Simulation summary

monoclinic Cs2TlP7 in Cc, #9 was studied in r²SCAN+rVV10, where its shear modulus equals 5 GPa and its Young's modulus equals 14 GPa.
rhombohedral tristrontium diarsenate (Sr3(AsO4)2) in R-3m, #166 was studied in r²SCAN, where its shear modulus equals 44 GPa and its Young's modulus equals 115 GPa.
tetragonal ordered Sn0.5Si0.5Se2 in I-42m, #121 was studied in r²SCAN+rVV10, where its shear modulus equals 13 GPa and its Young's modulus equals 33 GPa.
monoclinic CuGeAsTe in P21/c, #14 was studied in r²SCAN+rVV10, where its shear modulus equals 12 GPa and its Young's modulus equals 32 GPa.
monoclinic Bi2FeScO6 in P21, #4 was studied in r²SCAN, where its shear modulus equals 50 GPa and its Young's modulus equals 125 GPa.
Within r²SCAN, HgCdSbP3 in P41 is found to have a shear modulus of 23 GPa and a Young's modulus of 60 GPa.
Within r²SCAN, BiCdSiS4 in P4/nnc is found to have a shear modulus of 13 GPa and a Young's modulus of 32 GPa.
trigonal Mg8Ni3O12 in P3112, #151 was studied in r²SCAN+U, where its shear modulus equals 92 GPa and its Young's modulus equals 231 GPa.
Within r²SCAN+rVV10, orthorhombic Na3GaP2 in Ibam, #72 is found to have a shear modulus of 15 GPa and a Young's modulus of 37 GPa.
tetragonal TlBiO2 in I-4, #82 was studied in r²SCAN, where its shear modulus equals 9 GPa and its Young's modulus equals 24 GPa.
trigonal Ge2SiTe3 in P3m1, #156 was studied in r²SCAN+rVV10, where its shear modulus equals 32 GPa and its Young's modulus equals 75 GPa.
Within PBEsol, monoclinic Mg2HfZr3N6 in C2/m, #12 is found to have a shear modulus of 157 GPa and a Young's modulus of 381 GPa.
Within r²SCAN+U, V2W2O11 in P-1 is found to have a shear modulus of 55 GPa and a Young's modulus of 136 GPa.
Within r²SCAN, orthorhombic KInSb4 in Pnma, #62 is found to have a shear modulus of 14 GPa and a Young's modulus of 35 GPa.
Within r²SCAN, rhombohedral Mn4Co8Ga3Si in R-3m, #166 is found to have a shear modulus of 111 GPa and a Young's modulus of 282 GPa.
Within r²SCAN, monoclinic Zr2Al5Si in C2/m, #12 is found to have a shear modulus of 97 GPa and a Young's modulus of 226 GPa.
Ca3ZnAl2Si3 in P-62m was studied in r²SCAN, where its shear modulus equals 47 GPa and its Young's modulus equals 112 GPa.
Within r²SCAN+rVV10, Ta(AsO3)(TeO3) in P21 is found to have a shear modulus of 34 GPa and a Young's modulus of 81 GPa.
Within r²SCAN+rVV10, monoclinic Cu2Mg2Hg3CdGa2Te10 in C2, #5 is found to have a shear modulus of 17 GPa and a Young's modulus of 45 GPa.
cubic Rb4Cu3MgF12 in Im-3, #204 was studied in r²SCAN, where its shear modulus equals 30 GPa and its Young's modulus equals 77 GPa.
Ga4SnTe9 in P4 was studied in r²SCAN+rVV10, where its shear modulus equals 19 GPa and its Young's modulus equals 46 GPa.
monoclinic Li3Ag4Fe2Cr3O16 in Cm, #8 was studied in r²SCAN+U, where its shear modulus equals 25 GPa and its Young's modulus equals 68 GPa.
Na4Pd2O in C2/c was studied in PBEsol, where its shear modulus equals 23 GPa and its Young's modulus equals 61 GPa.
trigonal La2Np3O8Se in P-3m1, #164 was studied in r²SCAN+U, where its shear modulus equals 55 GPa and its Young's modulus equals 147 GPa.
Ti2Ta2O9 in Cmcm was studied in r²SCAN, where its shear modulus equals 47.4 GPa and its Young's modulus equals 128 GPa.
triclinic Al2Ge2O7 in P-1, #2 was studied in r²SCAN, where its shear modulus equals 138 GPa and its Young's modulus equals 347 GPa.
Rb3LiBr4 in R-3c was studied in r²SCAN+rVV10, where its shear modulus equals 8 GPa and its Young's modulus equals 21 GPa.
tetragonal Sr2Rh in I4/m, #87 was studied in r²SCAN, where its shear modulus equals 14 GPa and its Young's modulus equals 37 GPa.
Within r²SCAN+rVV10, triclinic ordered Mg0.375Cd0.625Sb in P1, #1 is found to have a shear modulus of 21 GPa and a Young's modulus of 55 GPa.
cubic Mg6SiO8 in Fm-3m, #225 was studied in r²SCAN, where its shear modulus equals 121 GPa and its Young's modulus equals 289 GPa.
Within r²SCAN, rhombohedral Hf2TiB4N in R-3m, #166 is found to have a shear modulus of 231 GPa and a Young's modulus of 535 GPa.
tetragonal LiAlSi2As4 in I-4, #82 was studied in r²SCAN, where its shear modulus equals 39 GPa and its Young's modulus equals 97 GPa.